First-principles data

formula & space group & method & computed max. energy gap near E_F [eV] & computed HOMO-LUMO energy gap ΔE_HL [eV] \\
\hline
tetragonal BrPZn2 & I-42d, tetragonal & DD-PBE0 & 2.958 & 2.958 \\